Calculations on wurtzite AlN with Mg on 16.7% of the cation sites and Zr on 16.7% of the cation sites ((0001) film at -2% biaxial strain, one quasi-random Al32Mg8Zr8N48 cell, uniform polarization reversal through the layered hexagonal structure) with r²SCAN+rVV10 yield a V‡ per cation site of 20.41 Å^3, a c/a ratio at the saddle point of 1.468 and a computed band gap (at the transition state) of 1.10 eV.
With PBEsol (partly with r²SCAN force constants) + T-matrix and Boltzmann transport, we obtain for Hf on Ga's site in zinc-blende GaSb in F-43m (charge +1, no free-carrier scattering, 1e20 defects/cm³) (remark: the same calculation in r2SCAN missed its lab check on dopants that give free carriers; the host's gap nearly or wholly closes in this functional) a mean phonon-defect scattering rate τ⁻¹ at 0.5 THz from the mass perturbation V_M alone of 0.065 ns⁻¹, a mean phonon-defect scattering rate τ⁻¹ at 1 THz from the mass perturbation V_M alone of 3.5 ns⁻¹, a mean phonon-defect scattering rate τ⁻¹ at 1.5 THz from the mass perturbation V_M alone of 28 ns⁻¹, a mean phonon-defect scattering rate τ⁻¹ at 2 THz from the mass perturbation V_M alone of 15 ns⁻¹ and a mean phonon-defect scattering rate τ⁻¹ at 3 THz from the mass perturbation V_M alone of 4.6 ns⁻¹.
Calculations on the silyl-transfer reaction ZrF₄ + SiH₂Cl₂ → Zr(SiHCl₂)F₃ + HF in the gas phase with ωB97M-V//ωB97X-D3(BJ) yield an Eckart tunneling correction factor for the highest transition state at 100 °C of 1, an Eckart tunneling correction factor for the highest transition state at 200 °C of 1, an Eckart tunneling correction factor for the highest transition state at 300 °C of 1 and an Eckart tunneling correction factor for the highest transition state at 400 °C of 1.
Calculations on the reaction IrCp(CO)2* → Ir(cyclo[CCHCHCHCH])(CO)2* + H* on Ir(211) precovered with 5.5 H per nm² (1.82 nm² cell) with harmonic transition-state theory on r²SCAN+rVV10//rev-vdW-DF2 (remark: the same calculation in rev-vdW-DF2 missed its lab check on clean surfaces' barriers; an adsorbate's ring lies on the surface, and has nearly left its metal; may be too fast, as any rise to the separated fragments isn't counted) yield a log10(k_1/s⁻¹), forward step, T = 200 °C of 7.7, a log10(k_1/s⁻¹), forward step, T = 300 °C of 8.9 and a log10(k_1/s⁻¹), forward step, T = 400 °C of 9.7.
With RPBE on r²SCAN geometries, we obtain for Au migration by the interstitial mechanism in IrO2 in P42/mnm (remark: not checked against measurements; a structure wasn't relaxed in its final electronic state) an activation energy for migration in the [001] direction of 0.08 eV, a migration barrier in all three dimensions of 1.81 eV and a solution energy at the highest saddle point, relative to bulk Au of 7.07 eV.
Calculations on the (Se_S–Re_Mo) defect complex in molybdenite (molybdenum disulfide) in P6₃/mmc (2H polytype, at the measured lattice, charge +1, atom: Se with 1 Re at 2.50 Å, 2 Mo at 2.52 Å and 7 S at 3.16 to 3.22 Å, part of the defect) with r²SCAN ΔSCF (remark: such values missed their lab check, which had only other elements) yield a Se 3d BE shift referenced to the selenium-on-sulfur defect with charge 0 of 0.67 eV, a Se 3d BE shift due to initial-state effects, relative to the Se-on-S defect at q = 0 of 0.67 eV and a core-hole screening contribution to the Se 3d binding-energy shift with respect to substitutional Se_S with charge 0 of 0.00 eV.
With r²SCAN+rVV10, we obtain for Au on Cd's site in wurtzite CdSe in P63mc a Bader charge on Au for defect charge state q = -1 of 0.02 e.
Calculations on an O atom (in Cl2OW; bonded to W, and to Rh of the surface) of reacted WOCl4 (split into Cl2OW (on Rh) and 2 × Cl (on Rh)) on uncovered (111) face of rhodium (coverage 1.01 × 10¹⁴ cm⁻²) with r²SCAN ΔSCF on r²SCAN+rVV10 geometries (remark: its lab check passed, but had no case like this; other products may be lower) yield an O 1s binding energy (referenced to the Fermi level, calibrated to one measured line) of 530.30 eV.
With LAK on r²SCAN geometries, we obtain for Nb_Zn-doped MgZnO₂ (Pmc21) at 6.25% site fraction, 1.3×10²¹ Nb/cm³ (periodically doped ordered alloy, neutral impurities, r2SCAN cell parameters from before doping, excluding SOC) (remark: not checked against measurements) an electron–dopant coupling strength (RMS matrix element × cell volume, Δk = 0.74 Å⁻¹, 1.26 eV from the CB edge) of 39 eV Å³.
Calculations on the reaction RuO(chd)* → Ru(chd)* + O* on Ru(10-15) precovered with 11.8 O per nm² (1.35 nm² cell, chd: 1,3-cyclohexadiene) with r²SCAN+rVV10//rev-vdW-DF2 (remark: the same calculation in rev-vdW-DF2 missed its lab check on clean surfaces' barriers; the layer rearranges into a higher form than its reference, and a lower one may exist; an adsorbed state may be short-lived; the search may have missed a lower arrangement of the layer) yield an activation energy (E_a) relative to the adsorbed reactant state of 0.08 eV.
Calculations on the (Sr_Zr–F_O) defect complex in m-zirconia (charge 0, spin 1/2, on the O site with 3 Zr at a mean 2.09 Å, about C1 symmetry, nucleus: O with 1 O at 2.09 Å and 4 Zr at 2.21 to 2.44 Å, 2.09 Å from the atom with the most spin) with DD-PBE0 on HSE06 geometries (remark: this charge is never the stable one) yield an a_iso(¹⁷O) of -74.4 MHz, a ¹⁷O dipolar hyperfine coupling T (A∥ = a_iso + 2T) of -67.1 MHz, a ¹⁷O nuclear quadrupole coupling e²Qq/h of -6.38 MHz and a local spin population from Voronoi analysis of 0.414 electrons.
With RPBE//r²SCAN+rVV10, we obtain for the reaction 1/2 Br2(g) → Br(surface) on TiSi₂(C54)(001), rearranged from the bare surface, at 15.3 adsorbed Br per nm² (1.57 nm² supercell) (remark: not checked against measurements; a lower structure may exist; a rebuilt layer, which a real surface needn't reach; r2SCAN+rVV10's magnetism here may be an artefact) a mean reaction energy between zero coverage and this coverage of -1.11 eV and an interval-averaged reaction energy (coverage from 11.5/nm² to the current coverage) of -0.62 eV.
With r²SCAN+rVV10, we obtain for zinc blende AlN with Li on 8.33% of the cation sites and Ta on 8.33% of the cation sites (stress-free, one quasi-random Al40Li4Ta4N48 cell) (remark: the same calculation in HSE06 missed its lab check) a computed band gap (counting any defect levels) of 0.88 eV.
Calculations on the reaction Ni(CH2CHCH2)(Cp)* → Ni(CH2CCH2)(Cp)* + H* on Ni-terminated δ-Ni2Si(100) (axes b < a < c) precovered with 1.9 CH2CHCH2 per nm² (supercell area of 1.05 nm²) with harmonic transition-state theory on r²SCAN+rVV10//rev-vdW-DF2 (remark: the same calculation in rev-vdW-DF2 missed its lab check on clean surfaces' barriers; the layer rearranges into a higher form than its reference, and a lower one may exist; close to its periodic image, so may depend on the cell's size; DFT didn't follow the whole path; may be too fast, as any rise to the separated fragments isn't counted) yield a log10 of the reactive uptake coefficient at 300 °C, excluding site blocking by the layer of 0.0.
Calculations on Sb_6/TiO₂(110) (rutile, clean surface) (prior to any reaction with the substrate) with PBEsol (remark: the same calculation in r2SCAN+rVV10 missed its lab check; depends on the slab's thickness) yield a heaped or upright minus flat-lying energy difference of -1.05 eV.
With RPBE//r²SCAN+rVV10, we obtain for the etch step *Re + *Br → ReBr(g) (the Re is an adatom, and takes Br from the terrace) on Re(0001) with 1.0×10¹⁴ Br/cm² on its terrace (1.05 nm² supercell) (remark: not checked against measurements) an activation energy of the reverse reaction, measured from the adsorbed products of 0.25 eV.
With r²SCAN+rVV10, we obtain for H-passivated Ge(111), one H per top Ge, with 2.4 nm⁻² O added by adsorption (1.25 nm² supercell) a ⟨q_Bader⟩ before modification, surface Ge sites taking up 1 added O of 0.31 e, a ⟨q_Bader⟩ after modification, surface Ge coordinated by 1 added O of 0.65 e, a ⟨d(Ge–Ge)⟩ of the intact back bonds before modification for surface Ge bonded to 1 of the added O atoms of 2.438 Å and an average backbond length to Ge after the modification for surface Ge bound to 1 of the added O (intact backbonds only) of 2.440 Å.
With r²SCAN with half a core hole, we obtain for an O atom (neighbours Zn at 2.03 Å (which has 4 O), In at 2.15 Å (5 O), In at 2.28 Å (5 O), In at 2.32 Å (5 O); 2.6 Å from the defect) at an O vacancy (charge +2; the missing O was bonded to 4 In and 1 Zn; nearest metals Zn at 2.2 Å, In at 2.5 Å, In at 2.6 Å, In at 2.7 Å and In at 2.8 Å) in amorphous In-Zn oxide (In:Zn = 5:1) (1 eV broadening, energy scale calibrated to ZnO's measured peak) (remark: not checked against measurements; a learned potential made the glass) an O K-edge σ_abs at peak 1 of 3 of 1.13 Mb, an O K-edge XAS intensity at the top of peak 2 of 3 (as a cross section) of 1.00 Mb and a maximum cross-section of the 3rd of 3 peaks in the O K-edge absorption spectrum of 0.51 Mb.
Calculations on NiAl (nickel monoaluminide) in Pm-3m ([210] tensile deformation with full transverse and shear relaxation) with RPBE (remark: not checked against measurements; in r2SCAN an instability sets in before the peak) yield an engineering tensile strain at peak stress of 37.5 %.
Calculations on the aqueous Hf(OH)₃-OHf(OH)₃ + HF₂⁻ reaction (Hf–O cleavage, HfO₂ cluster model) (+4 explicit H₂O, c(etchant) = 1 mol/L, metal first coordinates the entering group, alternative to the most favorable path found) with r²SCAN-D4/SMD//B3LYP-D4 (remark: this method missed its lab check; the metal has fewer neighbors than in many solids, so may react far more easily than its film; the metal may hold too few waters; ωB97M-V's barriers on metals are below measured ones; forms with a further bridge, which can be much lower, were left out) yield an overall free-energy barrier ΔG‡ (25 °C, largest climb from the reactants or any earlier minimum) of 49.9 kJ mol⁻¹.
Calculations on the reaction AlH(CH3)2I* → Al(CH3)2I* + H* on Al/Cu-terminated η2-CuAl(001) (axes b < c < a) with rev-vdW-DF2 (remark: the barrier may be too low, as DFT didn't follow the whole path) yield a d_TS(Al-H), breaking bond of 2.81 Å, a ν_imag of the transition state (magnitude, slab frozen) of 252 cm-1, a q_ads(TS), net Bader charge of -0.70 e and a ZPE(TS) − ZPE(reactant state) of -0.06 eV.
With transition-state theory on HSE06-D3(BJ)//r²SCAN+rVV10, we obtain for the etch step *Y + *OH + HF(g) + H2O(g) → *Y-F + H2O(g) + H2O(g) (HF turning OH into H2O, with H2O as the proton's relay) on hydroxylated bixbyite Y2O3(111), with 3.1 bridging OH per nm² (1.94 nm² supercell) (remark: not checked against measurements; a lower path may exist; the products lie above the transition state) a common logarithm of the elementary-step rate constant in s⁻¹ at 25 °C, referenced to the adsorbed state of 4.5, a common logarithm of the elementary-step rate constant in s⁻¹ at 250 °C, referenced to the adsorbed state of 8.0 and a common logarithm of the elementary-step rate constant in s⁻¹ at 600 °C, referenced to the adsorbed state of 9.9.
With HSE06 on r²SCAN geometries, we obtain for an O atom (bonded to 2 Ga and 1 Zn; 2.63 Å from the defect) at an O vacancy holding one H (charge -1; as H on metal; the missing O was bonded to 2 Ga and 1 Zn; nearest metals Ga at 1.4 Å, Ga at 2.0 Å, Zn at 2.0 Å, Ga at 3.3 Å and Ga at 3.5 Å) in amorphous ternary oxide containing gallium and zinc in a mole ratio of 1 to 1 (remark: such values missed their lab check; a learned potential made the glass; metals trap two of the electrons; includes a lasting rearrangement of the glass) a ¹⁷O quadrupole coupling constant (C_Q) of 5.82 MHz.
With ωB97M-V//r²SCAN+rVV10, we obtain for the reaction In(dmae)* + F* + Hdmae(g) → In(dmae)2* + HF(g) (dmae = 2-dimethylaminoethoxide) at a top In atom (originally bonded to 3 O and 3 F) on fluorinated bixbyite In₂O₃(111) with 3.4 F/nm² (1.78 nm² supercell) (remark: not checked against measurements; a state may be metastable; crowded by its periodic images) a reaction energy for uptake of the ligand of -0.31 eV.
With r2SCAN, we obtain for the (Re_W–N_Se) defect complex in 2H-tungsten diselenide (2H polytype, at the measured lattice, charge 0, Cs symmetry, local vibrational mode: the 3rd highest of 4, mainly a stretch of Re-N) a ν_harm(¹⁵N) − ν_harm(¹⁴N) for isotopic substitution of the defect N of -18.0 cm-1.
Calculations on the Arᵢ defect in wurtzite beryllium oxide (in the most stable geometry along its diffusion pathway) with PBEsol (remark: a rival form or path lies close; not checked against measurements) yield a lowest principal elastic dipole moment at charge 0 (positive sign: defect expands the lattice) of 22.5 eV, an intermediate eigenvalue of the elastic dipole tensor in charge state 0 (positive for lattice expansion) of 22.5 eV and a highest principal component of the elastic dipole tensor, P_max (charge state 0, positive for expansion of the host) of 45.7 eV.
Calculations on isolated Ta_ad on Mo(110) (biaxial tension, ε = 1.5%) with RPBE (remark: the same calculation in r2SCAN+rVV10 missed its lab check on metal adatoms) yield an E_ad, free-atom reference (negative for exothermic adsorption) of -6.438 eV.
Calculations on gaseous MnCp(CO)2(CNMe) (name: dicarbonyl(cyclopentadienyl)(methyl isocyanide)manganese) with ωB97M-V without VV10//ωB97X-D3(BJ) yield a permanent electric dipole moment of 4.61 D.
With B3LYP-D4/C-PCM, we obtain for the reaction Ge(GeH₃)(OH)₂-GeH₃ + HF₂⁻ (Ge-Ge cleavage, aqueous, Ge cluster model) (etchant at 1 mol/L, no additional explicit waters, associative path) (remark: this method missed its lab check; with so few waters the barrier may be far off; ωB97M-V's barriers for Ge and SiGe are far above those from measured etch rates) a Gibbs free energy increase at 25 °C between the two points that define the ωB97M-V barrier of 111.1 kJ mol⁻¹.
With HSEsol, we obtain for the (Be_Si–Be_Si) defect complex in 4H-silicon carbide (lowest-energy configuration for each charge state) (remark: the pair may not be bound; not checked against measurements) a ΔV_rel (q = -2, E_F = E_V) of -0.7 Å^3, a relaxation volume at charge -2, Fermi level at the bottom of the conduction band of -1.5 Å^3, a strain derivative of the defect formation energy, dE_f/dε, for biaxial tension in the (001) plane, q = -2, E_F at the VBM of 128 meV/%, a rate of change of the formation energy with uniaxial-stress tensile strain along [100], q = -2, Fermi energy at the valence band edge, lowest value over orientations of 11 meV/% and a max ∂E_form/∂ε for [100] uniaxial stress, tension positive, maximum taken over orientations, charge state q = -2, ε_F = VBM of 116 meV/%.
Calculations on the reaction SiH2CH3* → SiHCH3* + H* on Ni/Si-terminated NiSi(010) (axes b < a < c) with rev-vdW-DF2 (remark: this method missed its lab check; a bond is so stretched that an adsorbate may be little more than its pieces; the path may not begin at the reactant's pose; no saddle, as the path falls straight to the products) yield an E_max(proposed path) − E(adsorbed reactant) of 0.08 eV.
With rev-vdW-DF2, we obtain for an ordered monolayer of the phosphonic acid C6H7O3P (R-PO(OH)2 → RPO3* + H2, R = phenyl) on bare Al(111) (4.15 molecules per nm², 2 per cell) (remark: not checked against measurements) a work function Φ of the uncoated substrate of 4.23 eV.